Simulation summary

[r2SCAN+rVV10] NiAl2S4 [P-3m1]: crystallographic density D_x = 2.96 g/cc, signed distance to the hull of all other phases (positive above) = 8 meV/atom, cohesive energy per atom = 4.56 eV/atom